According to r²SCAN, a Ga atom (bonded to 4 O at 1.82 to 1.88 Å) (the 3rd highest in coupling of 3 such) in amorphous GaZnO_x (Ga/Zn = 1/1) (defect-free, melt-quenched sample 5) (remark: such values missed their lab check; a learned potential made the glass) has a ⁷¹Ga C_Q of -9.1 MHz and an EFG asymmetry parameter η of 0.53.
At the r²SCAN level, the 12 O atoms (those within 4 Å of the defect) at an O vacancy (charge 0; the missing O was bonded to 3 Ga; nearest metals Ga at 1.5 Å, Ga at 1.6 Å, Ga at 2.8 Å, Ga at 3.1 Å and Ga at 3.7 Å) in amorphous GaZnO_x (Ga/Zn = 5/1) (remark: not checked against measurements; a learned potential made the glass) shows an average defect-induced change in the initial-state O 1s binding energy of the same atoms of 0.07 eV.
At the r²SCAN level, N on Si's site with added H near the interface of SiO2 on Si0.75Ge0.25(001) strained to Si (at a depth of 3.8 Å in the Si0.75Ge0.25 from interface 1) (remark: one site in one model; the passivant doesn't stay bonded at the defect; not checked against measurements) shows a passivation reaction energy relative to H2 molecules, with the Fermi level at Si0.75Ge0.25 midgap (negative if exothermic) of -0.50 eV.
According to r2SCAN with half a core hole, an O atom (neighbours Ga at 1.82 Å (which has 4 O), Ga at 1.90 Å (5 O), Ga at 1.92 Å (5 O)) in amorphous InGaO_x (In/Ga = 1/5) (pristine, quenched model 8, 1 eV broadening, energies calibrated against the measured ZnO peak) (remark: such values missed their lab check; a learned potential made the glass) has an onset energy of the oxygen K-edge NEXAFS spectrum at the 0.25 Mb level of 532.83 eV, an absorption-weighted mean photon energy ⟨E⟩ at the O K edge from 528 to 548 eV of 539.73 eV, a photon energy of the 1st of 2 absorption maxima at the oxygen K edge of 534.7 eV and an energy of the 2nd of 2 peaks in the O K-edge XANES of 538.7 eV.
According to r2SCAN on HSE06 geometries, Zn_{Al}–O_{N} in AlN (charge +1, spin 1/2, about Cs symmetry, nucleus: Zn with 3 N at 1.92 to 2.13 Å and 1 O at 2.15 Å, part of the defect, 2.13 Å from the atom with the most spin) has a C_Q(⁶⁷Zn) of -40.7 MHz and an integrated spin magnetization in the atom's Voronoi volume of 0.060 electrons.
At the r2SCAN+rVV10 level, a shorted capacitor of tetragonal (P4mm) PbZr0.5Ti0.5O3 (001) between TiC(001) electrodes (17 cation planes thick, ending in PbO, ordered alloy, rock-salt TiC strained to fit the film, abrupt single-domain model) (remark: not checked against measurements; the electrode is strained by up to 7.7%; a band edge is near the Fermi level in r2SCAN+rVV10, so carriers may spill into the film) shows a zero-field out-of-plane polarisation of the structure at the centre of the film of 74.5 μC/cm² and an electric displacement D at the film center of 72.2 μC/cm².
At the PBEsol on HSE06 geometries level, Si on Hf's site next to W on Hf's site in HfZrO4 (Pc) (polar orthorhombic phase, Hf and Zr in alternate (001) planes, charge -1, spin 3/2, about C1 symmetry, nucleus: W with 6 O at 2.06 to 2.18 Å, part of the defect and with the most spin) (remark: transition-metal guests' couplings missed their lab check; the orbital term is left out, and may be large; the isotropic part lacks core polarization) shows a ¹⁸³W anisotropic HFCC (A∥ − A_iso)/2 of 2.87 MHz.
At the r2SCAN ΔSCF on r2SCAN+rVV10 geometries level, a Si atom (in ClH2Si; bonded to 2 H and Cl, and to O of the surface) of reacted SiH2Cl2 (split into ClH2Si (on La and O) and Cl (on La)) on La2O3(0001) (hexagonal phase, clean surface) (adsorbate coverage of 0.83 per nm²) (remark: its lab check passed, but had no case like this; other products may be lower; a little less sure, as it converged slowly) shows a BE(Si 2p3/2) relative to E_vac of the surface prior to adsorption (single-line experimental calibration) of 106.46 eV.
According to rev-vdW-DF2, the surface reaction MoO2I2_ads → MoO2I_ads + I_ads on Mo(110) with 5.3 × 10¹⁴ cm⁻² of preadsorbed I (surface cell area 1.12 nm²) (remark: this method missed its lab check on clean surfaces' barriers; the layer rearranges into a higher form than its reference, and a lower one may exist; no saddle, and the path may rise further) has an E_max(proposed path) − E(adsorbed reactant) of 0.59 eV and an E_max(proposed path) − E(gas-phase reactant) of -2.63 eV.
At the HISS level, the point defect Cr_{Si} in Si2N2O (Cmc21) (spin state with total moment 2 μB for defect charge 0 and 3 μB for defect charge -1) (remark: this method missed its lab check) shows an acceptor level (0/-) above E_v of 3.44 eV and an acceptor level (0/-) below E_c of 3.99 eV.
According to r2SCAN with half a core hole, an O atom (neighbours Ga at 1.83 Å (which has 4 O), Zn at 1.89 Å (3 O), In at 2.11 Å (5 O); 3.67 Å from the defect) at an O vacancy (charge +2; the missing O was bonded to 1 In and 2 Zn; nearest metals Zn at 2.0 Å, Zn at 2.4 Å, In at 2.7 Å, Ga at 3.1 Å and Ga at 3.5 Å) in amorphous indium gallium zinc oxide with an atomic ratio of In:Ga:Zn = 1:1:2 (1 eV line broadening, absolute energy scale set by the measured peak of ZnO) (remark: such values missed their lab check; a learned potential made the glass) has an O K-edge NEXAFS peak position (5th of 5) of 547.2 eV.
At the harmonic transition-state theory on rev-vdW-DF2 level, the reaction AlH3(N(CH3)3)* → AlH3* + N(CH3)3* on Al-terminated θ-CuAl2(001) precovered with 3.3 (Cp) per nm² (1.83 nm² cell) (remark: this method missed its lab check on clean surfaces' barriers; the barrier may be far too high, as the path may not begin at the reactant's lowest pose; the saddle has no imaginary mode on a rigid slab; the surface itself rearranges; the layer rearranges into a higher form than its reference, and a lower one may exist; the search may have missed a lower arrangement of the layer; any barrier to entering the layer is left out; may be too fast, as any rise to the separated fragments isn't counted) shows a log10 of the unblocked reaction probability per gas-surface encounter at 300 °C (no blocking by the layer) of -5.8.
According to HSE, S on Si's site near the interface of pseudomorphic Si0.75Ge0.25 on Si(001) (3.3 Å into the Si0.75Ge0.25 from interface 1) (remark: one site in one model; this method missed its lab check) has a +2/+1 CTL relative to the Si0.75Ge0.25 VBM of 0.22 eV and a +1/0 CTL relative to the Si0.75Ge0.25 VBM of 0.71 eV.
According to GGA-PBEsol, Co (P63/mmc) (pure shear stress on the (10-10) plane in the [-12-10] direction) (remark: this method missed its lab check; the functionals may not fail in the same way) has an ideal shear strength τ_max (first peak of true stress vs. strain) of 9.46 GPa and a theoretical shear strength normalised by the shear modulus of 0.084.
At the GGA-PBEsol level, the band of the bend of OH bonded to Si (one mode per cell) at the reacting site before the step Hf-O-H* + SiH(NMe2)3 → Hf-O-SiH(NMe2)2* + HNMe2 (earlier: HfCl4 binds at O-H and loses Cl as HCl, then H2O replaces the grafted group's Cl with OH, releasing HCl (three times)) on α-cristobalite SiO2(101) slab bearing 4.9 single silanols (≡Si-OH) per square nanometer of surface (cell area 1.6 nm²) (remark: not checked against measurements) shows an infrared intensity per cell for polarization perpendicular to the surface of 21 km/mol.
According to RPBE on rescaled r2SCAN geometries, the Al-Mo complex formed by replacing two Cu atoms with one Al and one Mo in Cu (Fm-3m) (108-atom host supercell) (remark: the same calculation in r2SCAN missed its lab check on indium's pairs in Cu and Ag) has a binding energy of the lowest-energy configuration found (positive = attractive) of 0.144 eV.